Calculations on the As_Hf defect in monoclinic HfO2 (P2_1/c, monoclinic) (each chemical potential set to the energy per atom of the pure element) with DFT-HSE06 (remark: a hybrid suits this metal reservoir poorly; not checked against measurements) yield a formation energy (EF = Eg/2) of 8.15 eV, a thermodynamically stable charge state at EF = E_VBM + Eg/2 of -1 e, an E_form at the VBM (q = +1) of 6.34 eV and an E_form at the VBM (q = -1) of 10.99 eV. With DD-PBE0, we obtain for interstitial O in amorphous Ga2O3 (at a site where it rests at charge 0 as a peroxide ion, with O bonded to Ga at 1.95 Å, Ga at 2.10 Å, and O bonded to Ga at 1.93 Å, Ga at 2.01 Å) (remark: a learned potential made the glass; not checked against measurements, and a related check on crystals missed; a single hole may be bound too weakly; one site in one model) a correlation energy U including structural relaxation of -0.07 eV. Calculations on Cu_i in amorphous CaMgSi2O6 (in the 0 charge state, mean over the most stable site of each cell) with DFT-r2SCAN (remark: a learned potential made the glass) yield a Bader charge of Cu of 0.07 e and a M_tot of 1 Bohr magnetons. With DFT-HSE06, we obtain for the V_O defect in rutile TiO2 (charge +1, spin 1/2, about Cs symmetry, nucleus: Ti with 5 O at 1.75 to 1.98 Å, 2.84 Å from the atom with the most spin) (remark: hardly checked against measurements for such a metal; the defect's images may have set the spin's place; its structure isn't quite that of the measured centre; the orbital term is left out, and may be large) an axial component of the ⁴⁷Ti hyperfine tensor, (A∥ − a_iso)/2 of -0.79 MHz. Calculations on the Y_Si defect in β-Si3N4 (P6_3/m, hexagonal) (charge state -1) with r²SCAN + T-matrix (remark: not checked against measurements; the defect's scattering is probably a little low; a weak resonance can come from the cell's size; this method makes the pure crystal's conductivity far too high) yield a frequency of resonant phonon scattering of 2.7 THz. With CCSD(T)//PBE0-D3(BJ), we obtain for the gas-phase reaction RhCl3 → RhCl2 + Cl (remark: not checked against measurements; a ground state's spin is unsure; the program warned about an electronic state) a DH_298 (bond dissociation enthalpy) of 244.5 kJ/mol. Calculations on wurtzite AlN with 4.17% Si on the cation sublattice and 4.17% C on the anion sublattice (fully relaxed, single Al46Si2C2N46 SQS, single domain) with DFT (LDA) (remark: the same calculation in r2SCAN+rVV10 missed its lab check) yield a piezoelectric charge coefficient (d33) of 5.9 pm/V, a piezoelectric charge coefficient (d31) of -2.4 pm/V, a piezoelectric charge coefficient (d15) of -3.0 pm/V and a d33,f with in-plane substrate clamping, along c of 4.47 pm/V. With r²SCAN + transition-state theory with a kT/h prefactor, we obtain for a regular In-O bond near the interface of amorphous Al2O3 on amorphous InGaZnO4 (2.0 Å into the amorphous InGaZnO4 from interface 1, total charge 0, reaction: In-O + H2O → In-OH + H-O) (remark: one path at one site in one model; the bonds that change differ from those named; not checked against measurements) a log10 of the forward rate constant (s⁻¹) from the ZPE-corrected barrier at 125 °C of 9.7, a log10 of the forward rate constant (s⁻¹) from the ZPE-corrected barrier at 400 °C of 11.2, a log10(k_rev/s⁻¹) with zero-point energy correction at 125 °C of 7.7 and a log10(k_rev/s⁻¹) with zero-point energy correction at 400 °C of 10.0. Calculations on the reaction Ir(EtCp)(cod)* → Ir(cyclo[C(CHCH3)CHCHCHCH])(cod)* + H* on Ir(111) (cod: 1,5-cyclooctadiene) with rev-vdW-DF2 (remark: this method missed its lab check) yield an intrinsic activation energy of the surface step, from the adsorbed reactant of 0.54 eV and a transition-state level on the energy profile, with the gas-phase reactant as zero of -0.80 eV. With DFT-r2SCAN, we obtain for La3Tl5 (Cmcm) (axes b < a < c) a unit-cell parameter a of 10.546 Å, a unit-cell edge length b of 8.516 Å and a lattice parameter c of 10.758 Å. With DFT-r2SCAN, we obtain for an O atom (bonded to 2 In and 1 Zn; 2.97 Å from the defect) at interstitial H (charge -1; as a hydroxyl; nearest metals Zn at 2.4 Å, Zn at 2.5 Å, In at 2.6 Å, In at 2.8 Å and In at 3.0 Å) in amorphous In-Ga-Zn-O (In:Ga:Zn = 2:1:1) (remark: not checked against measurements; a learned potential made the glass; metals trap two of the electrons, and in HSE06 such forms are almost never as stable as charge +1; without the cell's charged background, about 0.2 eV higher per unit of positive charge; with the core hole its sign may differ) an O 1s XPS binding energy shift (initial-state approximation) referenced to the mean of all O sites in the defect-free film of -0.43 eV and an initial-state ΔBE(O 1s) vs. the same atom without the defect of -0.16 eV. Calculations on the surface reaction Ti(CH3)Cl3(ads) + SiH3(ads) → Ti(CH3)Cl2(ads) + SiH3Cl(ads) on Si-terminated C54 TiSi2(111) with harmonic transition-state theory on rev-vdW-DF2 (remark: this method missed its lab check on barriers; a pose that displaces a surface atom is lower; a pose with a barely broken bond is lower) yield a log10 of the site-normalized backward rate constant in s⁻¹ at unit coverages, 300 °C of 7.5. Calculations on tetragonal ZrO2:Y,Nb (P42/nmc, 6.25% Y and 6.25% Nb relative to all cations) (in-plane lattice fixed to the polar phase's (001) plane at 0% biaxial strain, most stable orientation of this phase, one Zr28Y2Nb2O64 special quasirandom structure) with DFT (LDA) (remark: not checked against measurements) yield a smallest pseudocubic lattice constant of 5.023 Å, a bpc (apc ≤ bpc ≤ cpc) of 5.029 Å and a longest pseudocubic lattice parameter of 5.217 Å. With rev-vdW-DF2, we obtain for Si(CH3)3(OC(CH3)(CHC(CH3)(O)))* → Si(CH3)2(OC(CH3)(CHC(CH3)(O)))* + CH3* on the Mo(110) surface (remark: this method missed its lab check; it probably has a faster way to split; only an estimate, as no saddle converged) an intrinsic activation energy of the surface step, from the adsorbed reactant of 0.31 eV and a transition-state level on the energy profile, with the gas-phase reactant as zero of -3.07 eV. With PBE0-D3(BJ)//ωB97X-D3(BJ), we obtain for the gas-phase ion-pair formation e⁻ + PGMEA → CH3CHOC(O)CH3⁺ + CH2OMe⁻ (rearranged) + e⁻ (parent molecule: 1-methoxy-2-propyl acetate) (remark: not checked against measurements) a thermochemical reaction threshold ΔE(0 K) of 8.41 eV. With HSE06+rVV10 on r²SCAN+rVV10 geometries, we obtain for one Sb atom on suspended single-layer 1H-MoTe2 with one O substituting for Te on the upper side (remark: not checked against measurements; assumes that the spin changes freely) a permeation barrier through the sheet from the upper side, relative to the adsorption site where the atom lands of 1.80 eV and a permeation barrier through the sheet from the lower side, relative to the adsorption site where the atom lands of 1.61 eV.